First-principles data

Q: What does DD-PBE0 on HSE06 geometries give for an In–Cd defect pair (In(Ga)–Cd(Ga)) in gallium nitride (charge 0, spin 1/2, about Cs symmetry, nucleus: Ga with 4 N at 1.94 to 1.95 Å, 4.36 Å from the atom with the most spin, mean of 2 alike) (remark: the isotropic part lacks core polarization)?
A: The isotropic hyperfine parameter a(⁶⁹Ga) is -10.8 MHz and the Ga-69 dipolar hyperfine constant A_dip (A∥ = A_iso + 2A_dip) is 0.71 MHz.